crystal; symmetry; functional; result
Au5Bi; Cmmm; DFT (r2SCAN); "d_NN(Au–Au) 2.85 angstrom; NN Au–Bi separation 3.04 angstrom"
(Cl2)(AsF6); C2/m; r2SCAN+rVV10; "NN As–F separation 1.71 angstrom; d_NN(Cl–Cl) 1.93 angstrom"
C30H26N8NiO4S6; P-1; r2SCAN+rVV10; "NN C–H separation 1.08 angstrom; NN O–N separation 1.23 angstrom; NN C–N separation 1.32 angstrom; d_NN(C–C) 1.37 angstrom; NN N–S separation 1.65 angstrom; NN C–S separation 1.73 angstrom"
CsIn2Cl3; Pmc21; r2SCAN+rVV10; "NN In–Cl separation 2.66 angstrom; NN Cs–Cl separation 3.41 angstrom"
Rb2LiAmCl6; Fm-3m; r2SCAN+rVV10; "NN Li–Cl separation 2.51 angstrom; NN Am–Cl separation 2.68 angstrom; NN Rb–Cl separation 3.67 angstrom"
Zr8C5; P4332; DFT (r2SCAN); NN Zr–C separation 2.27 angstrom
TiRh5Zn4; P4/mmm; DFT (r2SCAN); "NN Rh–Zn separation 2.56 angstrom; NN Ti–Rh separation 2.60 angstrom"
CsInVBr6; P312; r2SCAN+U+rVV10; "NN V–Br separation 2.64 angstrom; NN In–Br separation 2.69 angstrom; NN Cs–Br separation 3.56 angstrom"
Rb2SrOs2O7; I4/mmm; DFT (r2SCAN); "NN Os–O separation 1.86 angstrom; NN Sr–O separation 2.73 angstrom; NN Rb–O separation 2.79 angstrom"
Na2Mg3SnAs4; Cm; r2SCAN+rVV10; "NN Mg–As separation 2.54 angstrom; NN Sn–As separation 2.60 angstrom; NN Na–As separation 2.97 angstrom"
La3Y2Ga3O12; Ia-3d; DFT (r2SCAN); "NN Ga–O separation 1.87 angstrom; NN Y–O separation 2.25 angstrom; NN La–O separation 2.50 angstrom"
Rb3Ac2PuS6; C2/m; r2SCAN+rVV10; "NN Pu–S separation 2.85 angstrom; NN Ac–S separation 2.99 angstrom; NN Rb–S separation 3.34 angstrom"